First-principles data

According to DFT-r2SCAN, NaCsSe in P4/nmm, tetragonal has a total magnetic moment per atom of 0.00 μB/atom.
According to DFT-r2SCAN, RhCu8B8C31N32 in P1, triclinic (remark: the magnetic order is undecided) has a total magnetic moment per atom of 0.01 μB/atom.
At the DFT-r2SCAN level, Hf6ZnN4 in Cmcm, orthorhombic shows a total magnetic moment per atom of 0.00 μB/atom.
According to DFT-r2SCAN, Pb2Pd5 in P4/mmm, tetragonal has a total magnetic moment per atom of 0.00 μB/atom.
At the r2SCAN+rVV10 level, ReBi8As7S24 in P1, triclinic shows a total magnetic moment per atom of 0.00 μB/atom.
According to DFT-r2SCAN, Cu2Y2Ge3 in Cmcm, orthorhombic has a total magnetic moment per atom of 0.00 μB/atom.
According to DFT-r2SCAN, IrRuPr2Si2 in P-4m2, tetragonal (remark: 4f moments left out) has a total magnetic moment per atom of 0.00 μB/atom.
At the r2SCAN+rVV10 level, Nd5Te7 in C2/m, monoclinic (remark: 4f moments left out) shows a total magnetic moment per atom of 0.00 μB/atom.
According to DFT-r2SCAN, ZnTi2Ge3 in Amm2, orthorhombic has a total magnetic moment per atom of 0.00 μB/atom.
According to DFT-HSE06, PrInO3 in Pnma (remark: 4f moments left out) has a total magnetic moment per atom of 0.00 μB/atom.
At the DFT-HSE06 level, HfTl2S3 in P2_1/m, monoclinic shows a total magnetic moment per atom of 0.00 μB/atom.
According to DFT-r2SCAN, PtO2 in Pa-3 has a total magnetic moment per atom of 0.00 μB/atom.
According to HSEsol, Zn2AgBO4 in I-42m, tetragonal has a total magnetic moment per atom of 0.00 μB/atom.
At the r2SCAN+rVV10 level, Al2CS in P-3m1, trigonal shows a total magnetic moment per atom of 0.00 μB/atom.
At the DFT-r2SCAN level, Ag3Ir in Cmmm, orthorhombic (remark: the magnetic order is undecided) shows a total magnetic moment per atom of 0.11 μB/atom.
According to DFT-r2SCAN, Li4GaGe in P6/mmm has a total magnetic moment per atom of 0.00 μB/atom.
At the r2SCANh level, Ba24Hf5ReO36 in P-3 (remark: the magnetic order is undecided) shows a total magnetic moment per atom of 0.05 μB/atom.
At the r2SCAN+rVV10 level, Ag(C4H6N2S)(NO3) in P2_1, monoclinic shows a total magnetic moment per atom of 0.00 μB/atom.
At the DFT-r2SCAN level, Sc4P3Te in P6_3/mmc, hexagonal shows a total magnetic moment per atom of 0.00 μB/atom.
At the r2SCAN+rVV10 level, InHg in R-3m, rhombohedral shows a total magnetic moment per atom of 0.00 μB/atom.
According to DFT-r2SCAN, Sn2In2Ba3 in Immm, orthorhombic has a total magnetic moment per atom of 0.00 μB/atom.
According to DFT-r2SCAN, Co13Mn4Pr2 in R3m, rhombohedral (remark: 4f moments left out) has a total magnetic moment per atom of 1.78 μB/atom. Experiment gives Co13Mn4Pr2 (phase not stated) a saturation moment per atom of 1.26 μB (77 K).
According to r2SCAN+rVV10, VFe2Se3 in Pmmn, orthorhombic (remark: the magnetic order is undecided) has a total magnetic moment per atom of 0.00 μB/atom.
According to DFT-r2SCAN, In2CuAsTe2 in I-4m2, tetragonal has a total magnetic moment per atom of 0.00 μB/atom.
At the DFT-HSE06 level, BeCd2O3 in Cmc2_1, orthorhombic shows a total magnetic moment per atom of 0.00 μB/atom.
According to r2SCAN+rVV10, SnZrTe4 in Cmc2_1, orthorhombic has a total magnetic moment per atom of 0.00 μB/atom.
According to r2SCANh, ordered Cd0.25Zn1.75Ta2O7 in C2, monoclinic has a total magnetic moment per atom of 0.00 μB/atom.
At the r2SCAN+U level, double perovskite WNiBa2O6 shows a total magnetic moment per atom of 0.00 μB/atom.
According to DFT-r2SCAN, rock-salt GdO has a total magnetic moment per atom of 0.00 μB/atom.
According to rev-vdW-DF2, ordered MoTe1.5Se0.5 in P3m1, trigonal has a total magnetic moment per atom of 0.00 μB/atom.
According to DFT-r2SCAN, CrVGeC in P-3m1, trigonal has a total magnetic moment per atom of 0.00 μB/atom.
According to r2SCANh, K4ZnAs2 in R-3m has a total magnetic moment per atom of 0.00 μB/atom.